r²SCAN+rVV10 predicts that a SrTiO₃-based perovskite alloy with 3 Nd on the Sr sublattice and 3 Al on the Ti sublattice per 8 formula units (one special quasirandom structure, stress-free, space group P1) (remark: not checked against measurements) has an effective number of nearest neighbors around Nd of 10.2, a largest Nd displacement magnitude u_max from ideal positions of 0.19 Å, a mean titanium–ligand distance of 1.945 Å, a shortest Ti bond length of 1.912 Å, an effective number of nearest neighbors around Ti of 6 and a largest Ti displacement magnitude u_max from ideal positions of 0.03 Å.